Ge3As2Te6 (R-3m): theory against experiment

Density: calculated: optB86b-vdW 6.29 g/cm³; r2SCAN+D4 6.28 g/cm³; vdW-DF3-opt2 6.29 g/cm³; rev-vdW-DF2 6.25 g/cm³; r²SCAN 6.13 g/cm³; r2SCAN+rVV10 6.31 g/cm³; HSE06+D3 6.74 g/cm³; vdW-DF-cx 6.41 g/cm³ | expt.: 6.29 g/cm³ (trigonal, X-ray density)